First-principles data

transition-state theory on ωB97M-V//r2SCAN+rVV10 predicts that the reaction O-H* + Zr(NMe2)4 → O-Zr(NMe2)3* + HNMe2 (Zr(NMe2)4 = tetrakis(dimethylamido)zirconium) on amorphous HfO2 with 6.7 OH per nm² (1.19 nm² cell, gas at 10 Pa) (remark: not checked against measurements; an upper limit; one patch of a glass that a learned potential made; with estimated vibrations) has a −k_B d ln k_des/d(1/T) of the gaseous product at 250 °C of 1.01 eV and a log10 of the rate coefficient for desorption of the gaseous product in s⁻¹ at 250 °C of 9.4.
transition-state theory on rev-vdW-DF2//r2SCAN+rVV10 predicts that the reaction Mo(cht)(CO)3 → Mo(cht)(CO)2* + CO (Mo(cht)(CO)3 = tricarbonyl(cycloheptatriene)molybdenum) on β-Si3N4(0001) surface terminated with 6.0 OH nm⁻² and 6.0 NH nm⁻² (10 Pa gas pressure, 1.50 nm² cell) (remark: not checked against measurements; the slab has a lower form) has a −k_B d ln k_des/d(1/T) of the gaseous product at 250 °C of 0.06 eV and a log10 of the rate coefficient for desorption of the gaseous product in s⁻¹ at 250 °C of 13.0.
transition-state theory on optB88-vdW//r2SCAN+rVV10 gives the reaction [C2H3O2]* + MoOF4 → F* + [C2H3O2]MoOF3 at a full inhibitor layer of acetic acid (bound by AcOH + OH* → C2H3O2* + H2O; 3.4 per nm²) on amorphous SiO2 with 4.1 OH per nm² (1.45 nm² cell, gas at 10 Pa) (remark: not checked against measurements; one patch of a glass that a learned potential made; the slab has a lower form; with estimated vibrations) a −k_B d ln k_des/d(1/T) of the gaseous product at 400 °C of 1.13 eV and a log10 of the rate coefficient for desorption of the gaseous product in s⁻¹ at 400 °C of 10.8.
transition-state theory on optB88-vdW//r2SCAN+rVV10 gives the reaction C4H9O2* + H2O → C4H10O2 + OH* at a full inhibitor layer of butanal (bound by butanal + H* → C4H9O*; 3.0 per nm²) on hydroxylated m-ZrO2(-111), bridging OH coverage 4.5 nm⁻² (10 Pa gas pressure, 1.33 nm² cell) (remark: r2SCAN+rVV10 missed its lab check on layers' densities and losses) a −k_B d ln k_des/d(1/T) of the gaseous product at 250 °C of 1.53 eV and a log10 of the rate coefficient for desorption of the gaseous product in s⁻¹ at 250 °C of 4.1.